Computed values

Calculations on a (21-32) slab of Hf5Al3N (hafnium aluminum nitride) in P63/mcm with DFT-r2SCAN yield a work function of 3.63 eV. Calculations on the (12-32) surface of Zr2IrAl3 in R-3m with DFT-r2SCAN yield a work function of 3.88 eV.